[HSE06] Zn3CdIn2P2N8 in P1, triclinic: min. optical phonon freq. at Γ (imag. as negative) = 102.0 cm⁻¹
[TM] CsCl-type MnPd, (001) in-plane biaxial strain of +2.4% (remark: not the ground state): theoretical E_g = 0.00 eV [experimental value: unstrained MnPd (P4/mmm): band gap = 0 eV (metallic, no gap)]
[SevenNet-0 (machine-learned potential)] PtNiGeSi in Pmm2, orthorhombic: min. optical phonon freq. at Γ (imag. as negative) = 98.09 cm⁻¹
[rVV10] La2Pd2SnAs in P-6m2, hexagonal, at 2 GPa: cell volume per atom = 24.4 A^3/atom
[PET-OMat-S (machine-learned potential)] Ag2CdSiSeTe3 in Cm, monoclinic, (100) in-plane biaxial strain of -1.2% (remark: without LO-TO splitting): maximum zone-center phonon frequency (no LO-TO splitting) = 358 cm⁻¹
[PET-OMat-S (machine-learned potential)] Al3P2As in I-4m2, +1% biaxial strain in the (001) plane: energy difference ΔE with respect to the unstrained lattice = 1.595 meV per atom, mean in-plane stress σ_∥ (positive = tensile) = 1.160 GPa
[evGW0@r2SCAN] AgCd2AlSe4 in I-4, at 2 GPa: theoretical smallest valence-to-conduction band gap at the same k-point = 1.976 eV
[r2SCAN] V2In in I4/mmm, tetragonal, same cell size and shape as V2Al: DOS within ~0.2 eV of E_F = 0.641 states/eV per atom, mean magnitude of the group velocity on the Fermi surface = 3.705 10⁵ m/s
[GFN1-xTB (tight binding)] In2Ga4AlP7 in Imm2, orthorhombic, ε_[100] = -1%, uniaxial: energy difference ΔE with respect to the unstrained lattice = 0.688 meV per atom, σ (uniaxial, tension positive) = -0.958 GPa
[WC] Ag2In in Cmcm, -1.5% biaxial strain in the (001) plane: DOS within ~0.2 eV of E_F = 0.290 states/eV per atom
[LDA] NiSi2P3 in Imm2, orthorhombic, ε_[100] = +1%, uniaxial: DOS within ~0.2 eV of E_F = 0.243 states/eV per atom, energy difference ΔE with respect to the unstrained lattice = 0.960 meV per atom, σ (uniaxial, tension positive) = 1.356 GPa
[r2SCAN] PbGe3Si in Imm2, -1.5% uniaxial strain along [010]: min. optical phonon freq. at Γ (imag. as negative) = 32.25 cm⁻¹
[r2SCAN] Cs3RbI4 in Cmmm, on the lattice of Cs3RbBr4 (remark: without LO-TO splitting): maximum zone-center phonon frequency (no LO-TO splitting) = 107 cm⁻¹
[r2SCAN+D3(BJ)] H3F2 in P1, triclinic, at 4.5 GPa: cell length b = 3.410 Å, mass per unit volume = 1.780 g cm⁻³, shortest H–neighbor distance in the first coordination shell = 0.738 Å, (V − V_0)/V_0 = -31.34 %
[LDA] SrPbBr4 in P2/m, monoclinic: largest normal-mode wavenumber at the simulation cell's Brillouin-zone center = 172.8 cm⁻¹
[HSE06] Al2B3N5 in R3m, rhombohedral: theoretical smallest valence-to-conduction band gap at the same k-point = 5.153 eV